DFT results

Formula & System & Method & Remark & Result \\
\hline
shorted parallel-plate capacitor made of (0001)-oriented WZ Al0.67Sc0.33N and (111)-oriented, titanium-terminated TiN electrodes & 10 cation layers thick, ordered alloy with minority cations in zigzag chains, rock-salt TiN strained to match the film, abrupt interfaces, single domain & LDA on r2SCAN+rVV10 geometries & the same calculation in r2SCAN+rVV10 missed its lab check; the electrode is strained by up to 5.6%; includes any change in the interface's bonding & ΔΦ_B for electrons (P away from electrode − P toward electrode) -0.95 eV \\
T-phase (P4mm) PbTiO3 (001) layer between two grounded Pt (001) contacts & TiO2-terminated film of 17 cation planes under -2% biaxial strain, fcc Pt electrodes coherently strained to the film, sharp interfaces, monodomain & r2SCAN+rVV10 & this method missed its lab check; includes any change in the interface's bonding & ΔΦ_B for electrons (P away from electrode − P toward electrode) -0.22 eV; change in electron barrier height on polarisation reversal (away from the electrode minus towards it, rescaled to a thick film) -0.22 eV; effective screening length of the metal–ferroelectric interface -0.009 Å \\
metal-ferroelectric-metal stack of (001)-oriented Pca2_1 Hf0.5Zr0.5O2 and W(001) electrodes at zero bias & 8-cation-layer monodomain ordered-alloy film, abrupt interfaces, body-centered cubic tungsten strained to match, cubic fluorite as the polarization reference & TASK on r2SCAN+rVV10 geometries & the same calculation in r2SCAN+rVV10 missed its lab check; the electrode is strained by up to 5.2%; includes any change in the interface's bonding & ΔΦ_B for electrons (P away from electrode − P toward electrode) -0.24 eV \\
shorted parallel-plate capacitor made of (0001)-oriented WZ Ga0.67Sc0.33N and (111)-oriented, nitrogen-terminated TiN electrodes & 8 cation layers thick, ordered alloy with minority cations in zigzag chains, rock-salt TiN strained to match the film, abrupt interfaces, single domain & LDA on r2SCAN+rVV10 geometries & the same calculation in r2SCAN+rVV10 missed its lab check; includes any change in the interface's bonding & ΔΦ_B for electrons (P away from electrode − P toward electrode) 0.55 eV \\
shorted FeCAP made of (001)-oriented Pca21 HfO2 and Mo(110) electrodes & 8-cation-layer film, bcc-Mo strained to the film lattice, abrupt monodomain model, polarization referenced to the cubic fluorite phase & LDA on r2SCAN+rVV10 geometries & the same calculation in r2SCAN+rVV10 missed its lab check; includes any change in the interface's bonding & ΔΦ_B for electrons (P away from electrode − P toward electrode) -0.21 eV \\
short-circuited Al(111)/wurtzite Al0.67Sc0.33N(0001)/Al(111) capacitor & 8 cation planes thick, ordered alloy with zigzag chains of the rarer cation, fcc Al strained to fit the film, abrupt single-domain model, with 1/3 N added for each outermost cation at its top interface, at the top electrode & r2SCAN+rVV10 & this method missed its lab check; an electrode reconstructed; includes any change in the interface's bonding & ΔΦ_B for electrons (P away from electrode − P toward electrode) -0.02 eV; change in electron barrier height on polarisation reversal (away from the electrode minus towards it, rescaled to a thick film) -0.02 eV; effective screening length of the metal–ferroelectric interface -0.001 Å \\
a shorted capacitor of tetragonal (P4mm) PbTiO3 (001) between TiN(001) electrodes & 17 cation planes thick, ending in TiO2, rock-salt TiN strained to fit the film, abrupt single-domain model & PBEsol on r2SCAN+rVV10 geometries & the same calculation in r2SCAN+rVV10 missed its lab check; the electrode is strained by up to 8.1%; sensitive to the k-mesh; carriers spilled into the film in r2SCAN+rVV10, so barriers and fields reflect a pinned band edge, not the interface; includes any change in the interface's bonding & ΔΦ_B for electrons (P away from electrode − P toward electrode) 0.43 eV \\
shorted BaTiO3 FeCAP (P4mm phase, (001) orientation) with SrO-terminated SrMoO3(001) on both sides & single-domain TiO2-terminated slab, 17 cation layers thick, cubic perovskite SrMoO3 constrained to the slab's in-plane lattice, abrupt contacts & spin-polarized r2SCAN+rVV10 on geometries relaxed without spin & the same calculation in r2SCAN+rVV10 missed its lab check; carriers spilled into the film in r2SCAN+rVV10, so barriers and fields reflect a pinned band edge, not the interface; includes any change in the interface's bonding & ΔΦ_B for electrons (P away from electrode − P toward electrode) 0.42 eV \\